Calculated properties

[optB86b-vdW] TiNbB2 [Pm] (remark: doubtful: it includes the strain energy of another functional's geometry): energy of mixing from NbB and TiB in the Cmcm structure = -10.92 meV/atom